Within MACE-MPA-0 (machine-learned potential), AgCuO2 (C2/m) (remark: doubtful: it relaxed to a cell whose proportions differ from the given one's by over 8%) is found to have a relative energy vs. the Pmmm polymorph of 16.12 meV per atom.